Computed values

Crystal	Symmetry	Case	Theory	Remark	Result
PdNi₅	#164	(101̄0)-oriented surface, 8.8 Å film	hybrid DFT (HSE06)	doubtful: the cells may be in different spin or electronic states, so their differences needn't come from the stated change	density of states within about 0.2 eV of the Fermi level 0.321 states/eV per atom; spin polarisation near the Fermi level -32.36 %; largest spin moment on one atom 1.246 μB
CoPd₃	#123	(110)-oriented surface, 5.7 Å film	DFT (PBEsol)	-	density of states within about 0.2 eV of the Fermi level 1.542 states/eV per atom; spin polarisation near the Fermi level -50.84 %; largest spin moment on one atom 2.147 μB
Li₂CaGe	#225	(110)-oriented surface, 13.9 Å film	DFT (PBEsol)	-	density of states within about 0.2 eV of the Fermi level 0.144 states/eV per atom
Ti₅NbAl₆	#71	(001)-oriented surface, 5.9 Å film	r²SCAN+SOC	-	density of states within about 0.2 eV of the Fermi level 0.998 states/eV per atom